## IrBiO4 (P21/c), (001) surface, 7.3 Å film
HSE06 hybrid DFT results
calculated electronic band gap: 0.00 eV

## BaHfSe3 (Cmcm, #63), (001) surface plane, 7.8 Å thin film
BEEF-vdW results
calculated electronic band gap: 1.20 eV